DFT results

Q: What does DD-RSH-CAM give for Ge-site Sc in orthorhombic GeSe?
A: The closest scandium–selenium distance, charge state +1 is 2.67 angstrom, the Sc off-site displacement, q = +1 is 0.41 angstrom, the closest scandium–selenium distance, charge state 0 is 2.66 angstrom, the Sc off-site displacement, q = 0 is 0.43 angstrom, the closest scandium–selenium distance, charge state -1 is 2.61 angstrom and the Sc off-site displacement, q = -1 is 0.46 angstrom.